Relaxed structures from a DFT study of the ligand transfer F* + AlCl2(CH3) → Cl* + AlFCl(CH3), which hands Cl to a top Al atom (originally bonded to 5 F) on α-AlF3(01-12) at its fivefold site

They can include metastable forms and reference structures, such as a clean host or a free molecule. Learned potentials proposed many of the starting structures, and made any amorphous part.

A slab (Al49CCl2F144H3), relaxed in r2SCAN+rVV10 with the first 56 atoms held:
199
Lattice="13.872 0 0 0.5614 13.8607 0 0 0 27.5" pbc="T T F"
F 6.68 0.451 6
F 13.616 0.451 6.001
F 3.353 3.916 6
F 10.285 3.914 6.001
F 6.958 7.379 6.001
F 13.898 7.383 6
F 3.633 10.847 6
F 10.57 10.849 6
F 1.965 0.369 7.363
F 8.901 0.369 7.363
F 3.991 1.794 7.396
F 10.927 1.794 7.397
F 5.574 3.834 7.363
F 12.509 3.834 7.362
F 0.663 5.26 7.395
F 7.6 5.259 7.396
F 2.246 7.3 7.363
F 9.181 7.299 7.362
F 4.272 8.725 7.396
F 11.207 8.725 7.395
F 5.854 10.765 7.363
F 12.791 10.765 7.363
F 0.944 12.19 7.396
F 7.88 12.19 7.396
Al 0.153 0.141 7.579
Al 7.089 0.141 7.579
Al 3.762 3.606 7.579
Al 10.697 3.606 7.58
Al 0.434 7.072 7.579
Al 7.37 7.071 7.579
Al 4.042 10.536 7.579
Al 10.978 10.537 7.579
Al 3.605 0.18 7.966
Al 10.541 0.18 7.967
Al 0.277 3.646 7.966
Al 7.214 3.645 7.967
Al 3.886 7.111 7.966
Al 10.822 7.111 7.965
Al 0.559 10.576 7.966
Al 7.494 10.576 7.966
F 6.93 1.913 8.076
F 13.866 1.913 8.076
F 2.002 3.298 8.083
F 8.938 3.297 8.086
F 3.603 5.378 8.076
F 10.539 5.378 8.075
F 5.611 6.763 8.085
F 12.546 6.763 8.082
F 7.211 8.843 8.075
F 14.147 8.843 8.077
F 2.283 10.227 8.084
F 9.219 10.228 8.083
F 3.883 12.308 8.076
F 10.819 12.308 8.077
F 5.891 13.693 8.084
F 12.827 13.693 8.084
F 4.153 3.333 9.417
F 7.739 6.809 9.421
F 4.417 10.269 9.424
F 11.354 10.28 9.418
F 1.096 13.72 9.414
F 8.028 13.739 9.426
F 11.063 3.36 9.455
F 0.793 6.814 9.455
F 3.293 0.604 9.616
F 10.228 0.597 9.618
F 6.925 4.07 9.621
F 13.83 4.084 9.601
F 3.578 7.531 9.617
F 10.519 7.53 9.61
F 7.171 11.006 9.612
F 14.114 10.983 9.619
F 0.682 2 10.839
F 2.143 4.053 10.848
F 5.458 0.601 10.882
F 12.395 0.591 10.876
F 7.613 2.02 10.888
F 9.084 4.077 10.948
F 4.295 5.476 10.881
F 11.214 5.479 10.942
F 5.73 7.533 10.883
F 12.681 7.526 10.938
F 0.94 8.931 10.934
F 7.871 8.956 10.878
F 2.402 10.983 10.875
F 9.333 11.014 10.868
F 4.549 12.409 10.885
F 11.494 12.417 10.89
Al 0.273 0.266 11.124
Al 7.213 0.282 11.144
Al 3.895 3.739 11.128
Al 7.479 7.213 11.138
Al 4.151 10.667 11.141
Al 11.085 10.683 11.134
Al 10.835 3.737 11.212
Al 0.558 7.19 11.211
Al 3.746 0.277 11.349
Al 0.427 3.729 11.299
Al 10.946 7.224 11.335
Al 7.623 10.684 11.347
Al 10.68 0.281 11.36
Al 7.365 3.751 11.362
Al 4.023 7.205 11.358
Al 0.686 10.663 11.355
F 3.498 2.042 11.616
F 10.43 2.028 11.619
F 5.607 3.415 11.611
F 12.569 3.384 11.601
F 7.09 5.514 11.617
F 14.051 5.47 11.632
F 2.288 6.852 11.604
F 9.187 6.897 11.589
F 3.77 8.968 11.62
F 10.681 8.995 11.575
F 5.869 10.357 11.612
F 12.8 10.357 11.614
F 7.372 12.447 11.615
F 14.32 12.434 11.608
F 2.552 13.816 11.611
F 9.486 13.812 11.621
F 13.84 0.742 12.861
F 6.906 0.753 12.882
F 3.574 4.206 12.865
F 7.166 7.685 12.874
F 3.834 11.13 12.88
F 10.763 11.144 12.873
F 0.86 3.401 13.009
F 10.625 4.097 12.976
F 11.271 7.039 13.036
F 0.35 7.573 12.974
F 4.138 -0.001 13.07
F 11.067 0.023 13.089
F 7.748 3.481 13.079
F 4.39 6.937 13.089
F 1.079 10.405 13.067
F 8.008 10.411 13.068
F 2.121 0.626 14.401
F 4.309 2.135 14.394
F 5.751 4.123 14.382
F 7.89 5.642 14.417
F 9.288 7.679 14.45
F 4.525 9.068 14.448
F 5.98 11.043 14.398
F 12.921 11.068 14.387
F 1.236 12.516 14.383
F 8.147 12.556 14.396
Al 0.381 0.372 14.496
Al 7.313 0.433 14.533
F 9.058 0.654 14.469
F 11.257 2.138 14.5
Al 4.029 3.871 14.498
F 12.758 4.119 14.468
F 0.965 5.511 14.47
Al 7.563 7.372 14.526
F 2.392 7.53 14.522
F 11.462 9.113 14.465
Al 4.239 10.806 14.53
Al 11.178 10.842 14.523
Al 10.974 3.888 14.734
Al 0.643 7.284 14.731
Al 0.628 3.775 14.762
Al 3.891 0.39 14.903
Al 10.831 0.413 14.944
Al 7.514 3.883 14.907
F 10.654 5.608 14.923
F 12.796 6.939 14.909
Al 4.149 7.314 14.947
Al 11.046 7.359 14.86
Al 0.804 10.776 14.893
Al 7.743 10.813 14.903
F 5.684 0.089 15.11
F 12.642 0.067 15.105
F 0.261 2.036 15.098
F 7.163 2.077 15.133
F 2.39 3.49 15.052
F 9.275 3.536 15.113
F 5.95 7.007 15.094
F 0.452 9.012 15.091
F 7.395 9.021 15.134
F 2.613 10.479 15.106
F 9.544 10.515 15.1
F 4.122 12.457 15.139
F 11.059 12.474 15.143
F 3.856 5.489 15.154
F 3.571 0.842 16.474
F 10.566 0.774 16.546
F 0.498 4.021 16.536
F 7.175 4.307 16.481
F 10.879 7.649 16.496
F 3.933 7.707 16.548
F 0.517 11.228 16.47
F 7.444 11.252 16.479
Cl 11.504 4.086 17.125
Cl 0.591 6.879 17.142
Al 13.474 4.956 17.732
C 13.738 4.632 19.6
H 13.415 3.625 19.871
H 0.912 4.747 19.888
H 13.158 5.334 20.203

A slab (Al49CCl2F144H3), relaxed in r2SCAN+rVV10 with the first 56 atoms held:
199
Lattice="13.872 0 0 0.5614 13.8607 0 0 0 27.5" pbc="T T F"
F 6.68 0.451 6
F 13.616 0.451 6.001
F 3.353 3.916 6
F 10.285 3.914 6.001
F 6.958 7.379 6.001
F 13.898 7.383 6
F 3.633 10.847 6
F 10.57 10.849 6
F 1.965 0.369 7.363
F 8.901 0.369 7.363
F 3.991 1.794 7.396
F 10.927 1.794 7.397
F 5.574 3.834 7.363
F 12.509 3.834 7.362
F 0.663 5.26 7.395
F 7.6 5.259 7.396
F 2.246 7.3 7.363
F 9.181 7.299 7.362
F 4.272 8.725 7.396
F 11.207 8.725 7.395
F 5.854 10.765 7.363
F 12.791 10.765 7.363
F 0.944 12.19 7.396
F 7.88 12.19 7.396
Al 0.153 0.141 7.579
Al 7.089 0.141 7.579
Al 3.762 3.606 7.579
Al 10.697 3.606 7.58
Al 0.434 7.072 7.579
Al 7.37 7.071 7.579
Al 4.042 10.536 7.579
Al 10.978 10.537 7.579
Al 3.605 0.18 7.966
Al 10.541 0.18 7.967
Al 0.277 3.646 7.966
Al 7.214 3.645 7.967
Al 3.886 7.111 7.966
Al 10.822 7.111 7.965
Al 0.559 10.576 7.966
Al 7.494 10.576 7.966
F 6.93 1.913 8.076
F 13.866 1.913 8.076
F 2.002 3.298 8.083
F 8.938 3.297 8.086
F 3.603 5.378 8.076
F 10.539 5.378 8.075
F 5.611 6.763 8.085
F 12.546 6.763 8.082
F 7.211 8.843 8.075
F 14.147 8.843 8.077
F 2.283 10.227 8.084
F 9.219 10.228 8.083
F 3.883 12.308 8.076
F 10.819 12.308 8.077
F 5.891 13.693 8.084
F 12.827 13.693 8.084
F 11.054 3.354 9.432
F 0.809 6.839 9.411
F 7.746 6.807 9.425
F 4.418 10.256 9.417
F 11.347 10.275 9.429
F 8.038 13.736 9.424
F 4.107 3.348 9.456
F 1.082 13.776 9.452
F 3.291 0.618 9.603
F 10.241 0.606 9.62
F 13.868 4.01 9.615
F 6.944 4.065 9.624
F 3.56 7.529 9.611
F 10.503 7.538 9.613
F 14.115 10.948 9.623
F 7.179 10.996 9.618
F 5.47 0.594 10.85
F 4.564 12.39 10.837
F 12.4 0.61 10.923
F 7.641 2.012 10.904
F 4.27 5.467 10.894
F 11.207 5.495 10.899
F 5.726 7.523 10.858
F 12.657 7.584 10.894
F 7.871 8.949 10.898
F 2.4 10.968 10.888
F 9.336 11.004 10.894
F 11.494 12.416 10.889
F 2.128 4.054 11.018
F 9.081 4.091 10.959
F 0.944 8.929 10.964
Al 7.216 0.279 11.143
F 0.683 2.017 11.076
Al 0.534 7.206 11.137
Al 7.471 7.204 11.141
Al 4.153 10.66 11.131
Al 11.09 10.681 11.147
Al 0.278 0.249 11.207
Al 3.903 3.725 11.212
Al 10.822 3.747 11.162
Al 3.754 0.259 11.309
Al 4.01 7.195 11.337
Al 10.943 7.228 11.348
Al 10.683 0.288 11.36
Al 7.364 3.742 11.376
Al 0.389 3.77 11.355
Al 0.685 10.658 11.376
Al 7.622 10.678 11.359
F 13.95 5.533 11.457
F 3.51 2.005 11.635
F 10.411 2.051 11.627
F 5.635 3.372 11.583
F 12.523 3.389 11.564
F 7.088 5.506 11.623
F 2.252 6.861 11.595
F 9.189 6.893 11.61
F 3.765 8.964 11.603
F 10.676 8.988 11.616
F 12.798 10.337 11.63
F 5.868 10.351 11.619
F 7.375 12.442 11.619
F 14.302 12.394 11.575
F 2.579 13.765 11.584
F 9.487 13.809 11.616
F 13.861 0.493 12.949
F 6.884 0.735 12.893
F 3.761 4.156 12.945
F 10.668 4.215 12.941
F 14.096 7.485 12.934
F 7.143 7.666 12.879
F 3.839 11.141 12.871
F 10.788 11.154 12.891
F 4.414 6.956 13.043
F 4.776 13.774 13.005
F 11.043 0.008 13.08
F 7.745 3.484 13.105
F 0.525 3.895 13.119
F 11.319 6.967 13.069
F 1.053 10.398 13.112
F 7.997 10.417 13.089
F 2.167 0.639 14.224
F 2.335 7.503 14.337
F 9.043 0.637 14.419
F 4.319 2.061 14.357
F 11.217 2.162 14.362
F 9.283 7.61 14.381
F 4.518 9.062 14.37
F 11.446 9.098 14.412
F 5.977 11.028 14.447
F 8.114 12.549 14.447
Al 7.291 0.424 14.545
F 5.764 4.105 14.497
F 7.866 5.623 14.468
Al 7.544 7.351 14.531
Al 4.238 10.793 14.515
Al 11.18 10.836 14.544
F 12.927 11.031 14.502
F 1.26 12.486 14.532
Al 10.919 3.884 14.627
Al 0.616 7.308 14.612
Al 0.415 0.369 14.696
Al 3.875 0.363 14.745
F 13.931 2.113 14.656
F 2.276 3.421 14.675
Al 4.027 3.825 14.715
Al 10.823 0.421 14.909
Al 0.557 3.773 14.937
Al 4.112 7.314 14.863
Al 11.026 7.364 14.893
Al 7.747 10.792 14.932
Al 7.49 3.866 14.964
F 3.768 5.558 15.022
Al 0.829 10.774 14.974
F 5.639 0.095 15.147
F 12.576 0.056 15.104
F 9.288 3.541 15.116
F 12.635 4.118 15.083
F 0.875 5.576 15.051
F 10.704 5.57 15.101
F 5.916 7.025 15.104
F 12.82 7.042 15.106
F 7.424 8.996 15.147
F 2.64 10.453 15.133
F 9.548 10.504 15.114
F 4.111 12.467 15.111
F 11.033 12.482 15.148
F 7.174 2.052 15.169
F 0.52 8.959 15.167
F 0.943 0.685 16.393
F 3.372 0.803 16.395
F 3.762 7.765 16.428
F 10.727 7.767 16.48
F 7.454 11.207 16.516
F 0.929 3.268 16.637
F 7.282 4.262 16.564
F 0.554 11.112 16.578
Cl 10.459 1.041 16.94
Cl 3.913 3.464 16.981
Al 2.097 1.894 17.204
C 1.925 1.626 19.091
H 2.552 0.798 19.43
H 0.895 1.381 19.359
H 2.218 2.509 19.661

A slab (Al49CCl2F144H3), relaxed in r2SCAN+rVV10 with the first 56 atoms held:
199
Lattice="13.872 0 0 0.5614 13.8607 0 0 0 27.5" pbc="T T F"
F 6.68 0.451 6
F 13.616 0.451 6.001
F 3.353 3.916 6
F 10.285 3.914 6.001
F 6.958 7.379 6.001
F 13.898 7.383 6
F 3.633 10.847 6
F 10.57 10.849 6
F 1.965 0.369 7.363
F 8.901 0.369 7.363
F 3.991 1.794 7.396
F 10.927 1.794 7.397
F 5.574 3.834 7.363
F 12.509 3.834 7.362
F 0.663 5.26 7.395
F 7.6 5.259 7.396
F 2.246 7.3 7.363
F 9.181 7.299 7.362
F 4.272 8.725 7.396
F 11.207 8.725 7.395
F 5.854 10.765 7.363
F 12.791 10.765 7.363
F 0.944 12.19 7.396
F 7.88 12.19 7.396
Al 0.153 0.141 7.579
Al 7.089 0.141 7.579
Al 3.762 3.606 7.579
Al 10.697 3.606 7.58
Al 0.434 7.072 7.579
Al 7.37 7.071 7.579
Al 4.042 10.536 7.579
Al 10.978 10.537 7.579
Al 3.605 0.18 7.966
Al 10.541 0.18 7.967
Al 0.277 3.646 7.966
Al 7.214 3.645 7.967
Al 3.886 7.111 7.966
Al 10.822 7.111 7.965
Al 0.559 10.576 7.966
Al 7.494 10.576 7.966
F 6.93 1.913 8.076
F 13.866 1.913 8.076
F 2.002 3.298 8.083
F 8.938 3.297 8.086
F 3.603 5.378 8.076
F 10.539 5.378 8.075
F 5.611 6.763 8.085
F 12.546 6.763 8.082
F 7.211 8.843 8.075
F 14.147 8.843 8.077
F 2.283 10.227 8.084
F 9.219 10.228 8.083
F 3.883 12.308 8.076
F 10.819 12.308 8.077
F 5.891 13.693 8.084
F 12.827 13.693 8.084
F 4.138 3.337 9.421
F 11.078 3.336 9.423
F 0.816 6.805 9.421
F 4.418 10.273 9.427
F 11.359 10.271 9.42
F 1.093 13.737 9.424
F 8.026 13.728 9.421
F 7.729 6.821 9.458
F 3.292 0.604 9.616
F 10.227 0.605 9.615
F 6.888 4.076 9.606
F 13.839 4.068 9.616
F 3.593 7.537 9.618
F 10.517 7.533 9.613
F 7.182 10.985 9.619
F 14.12 11.002 9.616
F 7.598 2.007 10.849
F 5.454 0.598 10.882
F 12.393 0.602 10.874
F 0.67 2.018 10.884
F 2.131 4.065 10.885
F 9.067 4.052 10.873
F 4.28 5.48 10.88
F 11.226 5.472 10.874
F 5.746 7.526 10.943
F 12.683 7.533 10.865
F 7.885 8.94 10.934
F 0.951 8.951 10.883
F 2.409 10.999 10.883
F 9.345 10.992 10.87
F 4.553 12.414 10.885
F 11.492 12.414 10.877
Al 0.271 0.279 11.14
Al 7.207 0.272 11.137
Al 3.882 3.743 11.134
Al 10.822 3.741 11.14
Al 0.556 7.21 11.138
Al 4.161 10.673 11.146
Al 11.095 10.67 11.136
Al 7.5 7.199 11.217
Al 10.68 0.28 11.349
Al 7.349 3.734 11.314
Al 10.971 7.206 11.346
Al 3.741 0.28 11.351
Al 0.416 3.748 11.353
Al 4.026 7.212 11.358
Al 0.696 10.678 11.353
Al 7.633 10.672 11.36
F 3.491 2.044 11.614
F 10.429 2.042 11.612
F 5.598 3.41 11.603
F 12.537 3.416 11.615
F 7.106 5.477 11.624
F 14.037 5.51 11.613
F 2.27 6.883 11.598
F 9.231 6.858 11.605
F 3.767 8.977 11.617
F 10.715 8.971 11.608
F 5.876 10.358 11.618
F 12.815 10.355 11.609
F 7.379 12.442 11.609
F 14.316 12.443 11.615
F 2.549 13.82 11.614
F 9.485 13.819 11.61
F 6.9 0.749 12.88
F 13.836 0.747 12.879
F 3.597 4.211 12.876
F 10.513 4.197 12.882
F 14.139 7.672 12.879
F 3.852 11.14 12.885
F 10.788 11.146 12.867
F 7.726 3.379 13.029
F 11.409 6.926 13.046
F 7.245 7.604 12.964
F 4.127 0.003 13.073
F 11.077 0.02 13.067
F 0.803 3.476 13.075
F 4.363 6.936 13.079
F 1.083 10.412 13.074
F 8.032 10.441 13.074
F 7.864 5.517 14.289
F 9.386 7.568 14.313
F 2.114 0.636 14.433
F 9.058 0.666 14.363
F 4.266 2.14 14.377
F 11.203 2.151 14.413
F 12.667 4.105 14.436
F 0.94 5.607 14.413
F 4.533 9.079 14.442
F 11.51 9.085 14.359
F 6.004 11.05 14.423
F 12.941 11.051 14.424
F 1.21 12.549 14.415
F 8.171 12.551 14.433
Al 0.368 0.421 14.528
Al 7.32 0.415 14.527
Al 3.968 3.868 14.524
Al 10.929 3.895 14.54
F 5.736 4.064 14.512
Al 0.652 7.348 14.535
F 2.396 7.562 14.481
Al 4.266 10.817 14.534
Al 11.2 10.811 14.513
Al 7.665 7.296 14.701
Al 7.519 3.834 14.786
Al 3.882 0.4 14.908
Al 10.807 0.407 14.912
Al 0.555 3.866 14.919
Al 4.174 7.32 14.919
Al 11.099 7.349 14.878
Al 0.829 10.8 14.917
Al 7.774 10.782 14.917
F 5.935 6.973 15.031
F 5.691 0.114 15.096
F 12.605 0.101 15.099
F 0.238 2.064 15.133
F 2.35 3.532 15.092
F 9.279 3.552 15.071
F 3.848 5.501 15.138
F 10.782 5.545 15.102
F 12.9 7.022 15.098
F 0.52 9.002 15.127
F 7.453 9.019 15.091
F 2.632 10.505 15.105
F 9.586 10.485 15.101
F 4.138 12.469 15.145
F 11.06 12.472 15.098
F 7.203 2.078 15.165
F 8.062 6.848 16.403
F 3.62 0.859 16.485
F 0.288 4.282 16.504
F 7.284 4.339 16.476
F 3.929 7.696 16.523
F 10.824 7.808 16.452
F 0.544 11.224 16.499
F 7.487 11.223 16.495
Cl 10.378 0.936 16.942
Al 7.892 5.589 17.654
Cl 9.807 4.863 18.123
H 5.615 6.437 18.336
C 6.489 6.052 18.87
H 6.164 5.201 19.472
H 6.807 6.832 19.566
